Computed values

first intermediate of Si–O bond scission in Si(OH)3-OSi(OH)3 (SiO2 cluster model) by H3PO4 in water, 3 further explicit waters, etchant at 1 mol/L, associative path; at this point: adduct; B3LYP-D4/C-PCM; Si-O distance (bond to the leaving group): 1.670 Å
β-Si3N4(0001) slab capped with 6.0 OH/nm² and 6.0 NH/nm², etch step (*N)2(*NH)SiF + HF(g) → (*N)2SiF2···*NH2 (HF adding across the Si-N back bond (to *NH)), supercell cross-section 1.50 nm²; HSE06-D3(BJ)//r2SCAN+rVV10 with a ωB97M-V cluster correction (remark: not checked against measurements; the surface is metastable, as it has a lower form); adsorption energy before reaction (negative if bound): -0.38 eV; reaction energy (from the separated reactants to the product): 0.38 eV